DFT results

InGaPAs (#160), (112̄0) surface plane, d_slab = 6.1 Å
functional: PW91
surface energy σ: 0.6 J m-2

PtCuAl₃ (#156), (112̄0) surface plane, d_slab = 6.4 Å
functional: PET-MAD-S 1.6 (machine-learned potential)
surface energy σ: 1.4 J m-2

AgIn (#156), (112̄0) surface plane, d_slab = 4.9 Å
functional: optB88-vdW
remark: doubtful: it includes the strain energy of another functional's geometry
surface energy σ: 0.6 J m-2

PdCdO₃ (#9), (010) surface plane, d_slab = 21.3 Å
functional: PBE
remark: doubtful: it includes the strain energy of another functional's geometry
surface energy σ: 0.4 J m-2

CoPd (#59), (100) surface plane, d_slab = 5.3 Å
functional: PET-OMat-S (machine-learned potential)
surface energy σ: 1.8 J m-2

Ga3P2As (P3m1), (11-20) surface, 3.9 Å film
functional: LDA
remark: doubtful: it includes the strain energy of another functional's geometry
surface energy σ: 0.8 J m-2

Li₂ScInO₄ (#119), (100) surface plane, d_slab = 10.6 Å
functional: r2SCAN
surface energy σ: 1.0 J m-2

chalcopyrite magnesium silicon phosphide, (110) surface plane, d_slab = 4.1 Å
functional: PBE
surface energy σ: 0.7 J m-2

hexagonal indium nitride, (112̄0) surface plane, d_slab = 5.3 Å
functional: PW91
remark: doubtful: it includes the strain energy of another functional's geometry
surface energy σ: 1.4 J m-2

AuSn2 (I4/mmm), (001) surface, 6.5 Å film
functional: WC
remark: doubtful: it includes the strain energy of another functional's geometry
surface energy σ: 0.4 J m-2

InTe (I4/mcm), (101) surface, 8.1 Å film
functional: r2SCAN
remark: doubtful: it includes the strain energy of another functional's geometry
surface energy σ: 0.4 J m-2

SrLi₄CTe (#160), (112̄0) surface plane, d_slab = 8.5 Å
functional: PBE
remark: doubtful: the cells may differ in a second way, such as a distortion that only some of them made, so their differences needn't come from the stated change
surface energy σ: 0.2 J m-2

Mg₂Sn₂As₃ (#160), (112̄0) surface plane, d_slab = 10.1 Å
functional: PBE
surface energy σ: 0.3 J m-2

WRuO₄ (#65), (010) surface plane, d_slab = 13.7 Å
functional: PBEsol
surface energy σ: 1.2 J m-2

In2PSb (P3m1), (11-20) surface, 4.4 Å film
functional: PBE
remark: doubtful: it includes the strain energy of another functional's geometry
surface energy σ: 0.3 J m-2

GeSiCSn (#160), (112̄0) surface plane, d_slab = 7.5 Å
functional: PBEsol
remark: doubtful: it includes the strain energy of another functional's geometry
surface energy σ: 1.2 J m-2